Ta2W3Mo (space group Amm2) / EAM (force field) / polycrystalline transverse sound velocity: 2.610 km s⁻¹ / Debye temperature from elastic constants: 341.3 K
As4GeMg2Si (space group No. 82) / PET-OMAD-S (machine-learned potential) / polycrystalline transverse sound velocity: 2.533 km s⁻¹ / Debye temperature from elastic constants: 292.4 K